Computed values

We ran rMS-RPBEl on a neutral Ca monovacancy (next to 1 Al, 6 Ca and 7 Mg) in AlCa6Mg5 (space group No. 12) (24-atom supercell) and found that its density of states within about 0.4 eV of the Fermi energy is 0.718 states/eV per atom.
When Zr2Ni2Ag (space group P4/mbm) is calculated with HSE06 (remark: doubtful: it includes the strain energy of another functional's geometry), the E_form is -0.36 eV atom⁻¹.
We ran r²SCAN on Cd2STe3Zn2 (space group No. 38) and found that its cell length a is 4.368 Å, its b is 8.634 Å and its cell length c is 12.42 Å.
We ran PET-OMat-S (machine-learned potential) on La2Sb2Y (space group No. 127) and found that its compression modulus is 53 GPa.